DFT results

At the HSE06 level, the complex formed by a substitutional N impurity at the O site and a substitutional N impurity at the O site in InGaZnO4 (P2/m) (Ga and Zn ordered in rows, charge -1, spin 1/2, on the O site with 2 Ga and 2 Zn at a mean 2.03 Å and the O site with 2 Ga and 2 Zn at a mean 2.03 Å, about C1 symmetry, nucleus: Ga with 2 N at 1.87 to 1.94 Å and 2 O at 1.90 to 1.98 Å, 1.94 Å from the atom with the most spin) shows a ⁶⁹Ga nuclear quadrupole coupling eQV_zz/h of -40.7 MHz, a η of 0.76, a ∫(ρ↑ − ρ↓) dV over the atom's Voronoi cell of -0.007 electrons, a l = 0 projected spin population in the atom's PAW sphere of -0.006 electrons, a p-orbital spin population in the atom's PAW sphere of -0.010 electrons and an integrated d spin density inside the atomic PAW sphere of 0.004 electrons.
According to transition-state theory on r2SCAN+rVV10, the reaction Sb(CH3)3(g) → Sb(CH3)2* + CH3* (dissociative adsorption) at two atoms of one trimer (bare As and bare As) on bare GaAs(111)B surface in its (2×2) phase (periodic surface cell, 1.66 nm²) (remark: this method missed its lab check on barriers; a lower path may exist) has a log10 r (r in s⁻¹ per free site), from the gas phase at 1 Torr and 400 °C of -12.3, a log10 r (r in s⁻¹ per free site), from the gas phase at 1 Torr and 550 °C of -9.5, a log10 r (r in s⁻¹ per free site), from the gas phase at 1 Torr and 700 °C of -7.6, a log10 k (s⁻¹) for barrier crossing from the adsorbed state, 400 °C of -4.3, a log10 k (s⁻¹) for barrier crossing from the adsorbed state, 550 °C of -0.9 and a log10 k (s⁻¹) for barrier crossing from the adsorbed state, 700 °C of 1.4.
At the HSE06 level, C on O's site next to C on O's site in alpha-Al2O3 (R-3c) (charge 0, spin 1, about C1 symmetry) (remark: such values missed their lab check; not corrected for spin contamination; values under 150 MHz may be the supercell's) shows a spin-spin dipolar zero-field splitting parameter D of 8277 MHz and an absolute value of the rhombic ZFS parameter E (spin-spin part) of 70 MHz.
According to RPBE, tungsten substituted for scandium at the coincidence-site-lattice (CSL) interface of Al3Sc(111) and Ru(0001) (areal solute density 1/0.87 nm⁻², commensurate 3:13 surface cells, θ = 16.1°, ε(Ru) = 2.7%, 2.7%) (remark: not checked against measurements; an idealized interface, with no sites tried inside the Ru) has an energy change on moving the solute from a substitutional site in bulk Al3Sc to the most stable segregation site of -1.18 eV.
According to HSE06, the complex formed by a substitutional N impurity at the O site and a substitutional F impurity at the O site in MgO (Fm-3m) (charge +1, spin 1/2, about C2 symmetry, nucleus: Mg with 5 O at 2.05 to 2.11 Å and 1 N at 2.17 Å, 2.17 Å from the atom with the most spin, mean of 2 alike) has an e²qQ/h for ²⁵Mg of 2.14 MHz, a η of 0.24, a ∫(ρ↑ − ρ↓) dV over the atom's Voronoi cell of 0.034 electrons, a l = 0 projected spin population in the atom's PAW sphere of 0.002 electrons, a p-orbital spin population in the atom's PAW sphere of 0.007 electrons and an integrated d spin density inside the atomic PAW sphere of 0.005 electrons.
At the BEEF-vdW on rev-vdW-DF2 geometries level, an ordered monolayer of the phosphonic acid C6H7O3P (R-PO(OH)2 → RPO3H* + H*, R = phenyl, H* on a surface anion) on bare tetragonal SrTiO3(001), TiO2-ended (4.95 molecules per square nanometre, with 3 in the computational cell) (remark: this kind of calculation missed its lab check; such changes were mostly too negative; not every molecule is bonded to the surface; protons moved, so the layer isn't quite the equation's product) shows a change in work function after coating, taken as the vacuum-level step with band bending neglected of -1.05 eV.
According to r2SCAN, the (100) surface plane of CaF2 (Fm-3m) (CaF2 prototype, stepped 16.3 Å slab in a 3.84 Å × 7.69 Å cell, F atom 2.46 Å below the topmost atom) (remark: may depend on the slab's thickness) has a Bader charge of -0.85 e and a shortest F-Ca interatomic distance of 2.322 Å.
At the PBEsol level, GaN with 8.33% cation-site In doping in the layered-hexagonal (h-BN-type) phase, layers held planar (in-plane lattice fixed to that of wurtzite (0001) at +1% biaxial strain, one Ga44In4N48 special quasirandom structure) (remark: not checked against measurements) shows an a-axis length of 3.244 Å and a c-axis length of 5.027 Å.